Simulation summary

Calculations on tetragonal Mg₂YNi₂ (I4/mmm, #139) with LDA yield a lowest optical phonon at the zone centre (negative if imaginary) of 112.2 cm⁻¹.